First-principles data

Crystal	Space group	Functional	Result
Mn₃Fe₂Nb(PO₄)₆	P1, No. 1	r2SCAN+U	occupation n_3d per Mn atom 4.8; Mn 3d-band center vs. VBM (occupied states) -4.01 eV; occupation n_3d per Fe atom 6.1; Fe 3d-band center vs. VBM (occupied states) -3.37 eV; occupation n_4d per Nb atom 2.5; Nb 4d-band center vs. VBM (occupied states) -6.06 eV
hafnium ruthenium silicide (HfRuSi₂)	Immm, No. 71	DFT-r2SCAN	occupation n_5d per Hf atom 3.2; hafnium 5d band centre (filled states only, Fermi level at zero) -3.01 eV; occupation n_4d per Ru atom 7.5; ruthenium 4d band centre (filled states only, Fermi level at zero) -3.11 eV; occupation n_3p per Si atom 2.7; silicon 3p band centre (filled states only, Fermi level at zero) -4.07 eV
ZrCu4In	F-43m	DFT-r2SCAN	occupation n_4d per Zr atom 3.3; zirconium 4d band centre (filled states only, Fermi level at zero) -2.97 eV; occupation n_3d per Cu atom 9.7; copper 3d band centre (filled states only, Fermi level at zero) -3.80 eV; occupation n_5s per In atom 1.2; indium 5s band centre (filled states only, Fermi level at zero) -7.11 eV
SmHP4O12	P-1	DFT-r2SCAN	occupation n_5d per Sm atom 1.1; Sm 5d-band center vs. VBM (occupied states) -3.19 eV; occupation n_1s per H atom 0.4; H 1s-band center vs. VBM (occupied states) -7.41 eV; occupation n_3p per P atom 1.1; P 3p-band center vs. VBM (occupied states) -5.54 eV
lanthanum iridium antimonide (LaIrSb)	Pnma, No. 62	DFT-r2SCAN	occupation n_5s per Sb atom 1.5; antimony 5s band centre (filled states only, Fermi level at zero) -10.04 eV; occupation n_5p per Sb atom 3.4; antimony 5p band centre (filled states only, Fermi level at zero) -3.58 eV
C18H20Au2N8	P-1	r2SCAN+rVV10	occupation n_5d per Au atom 9.5; Au 5d-band center vs. VBM (occupied states) -2.15 eV; occupation n_2p per C atom 2.7; C 2p-band center vs. VBM (occupied states) -4.51 eV; occupation n_2p per N atom 3.6; N 2p-band center vs. VBM (occupied states) -3.66 eV
Bi2Cu2Al2S3Cl8	P63/m	r2SCAN+rVV10	occupation n_6s per Bi atom 1.9; Bi 6s-band center vs. VBM (occupied states) -11.12 eV; occupation n_6p per Bi atom 2.1; occupation n_3d per Cu atom 9.8; Cu 3d-band center vs. VBM (occupied states) -1.80 eV; occupation n_3p per Al atom 1.5
Fr₂Ga₂As₂O	C2/m, No. 12	r2SCAN+rVV10	occupation n_4p per As atom 4.0; As 4p-band center vs. VBM (occupied states) -1.82 eV; occupation n_2p per O atom 5.1; O 2p-band center vs. VBM (occupied states) -3.40 eV